{"formula": "OH-terminated amorphous Al2O3 (7.2 OH nm⁻²)", "case": "surface Al atom (bonded to 5 O, and to I of the adsorbate; 2.0 Å below the adsorbate-free surface's top heavy atom) beside intact adsorbed HfI4, adsorbed at a surface density of 0.90 × 10¹⁴ per cm²", "xc": "HSE06 ΔSCF on r2SCAN+rVV10 geometries", "remark": "its lab check passed, but had no case like this; one small patch, and a learned potential made the glass; the surface is metastable, as it has a lower form; a bond of the surface opens", "Al 2p3/2 CLS relative to the substrate component [eV]": 0.41}